Simulation summary

Q: What does rVV10 give for Pt2NiPdO8 (space group P-1) (remark: doubtful)?
A: The hole effective mass (harmonic mean over directions) is 1.893 m₀.

Task: estimate the WC result for Zr3Co2Cu (space group P4/mmm, tetragonal).
Answer: DOS within ~0.2 eV of E_F 0.982 states/eV per atom